1. an O vacancy with added N near the interface of amorphous SiO2 on amorphous InGaZnO4 (model 2), 1.3 Å into the amorphous InGaZnO4 from interface 2: HISS (remark: one site in one model; shallow levels aren't counted; the defect moves or rebonds away from this site; includes a wider rearrangement of the stack; a more oxidized form may be more stable) thermodynamically stable charge state with E_F at the valence band maximum of amorphous InGaZnO4 5 e